crystal; space group; case; functional; remark; average electron effective mass [m₀]
BaMo₂F₈; Immm; -; BEEF-vdW; "not the ground state; doubtful"; 0.85
In₂SSe₂; C2/m; 2D sheet, N = 2 layers; DFT-LDA; -; 0.14
ordered AlP₀.₅As₀.₅; I4̄2d; -; WC; doubtful; 0.31
Pb₂Cl₅F; I4mm; -; GLLB-SC; -; 0.45
ordered Ba₀.₅Ca₁.₅Ge; Pmc2₁; -; HSE12+SOC; -; 0.21
ordered Cd₀.₅Hg₀.₅VO₃; P1; -; TASK; doubtful; 1.74
Cs₂CaSe₂; Ibam; -; r²SCAN; -; 0.33
ZrSn₂S₄Se₂; C2/m; 2D sheet, N = 2 layers; r²SCAN+D3(BJ); -; 0.80
In₂Ga₄Te₃S₃; Cm; 2D sheet, 1 ML; r²SCAN+D3(BJ); -; 0.29
CsCaMnCl₆; C2; -; r²SCAN; doubtful; 5.76
InSiS3; C2/m; sheet, 2 layers; rev-vdW-DF2; -; 0.56
Sn₂ZnO₃; Pmn2₁; 2D sheet, N = 2 layers; HLE16; -; 1.02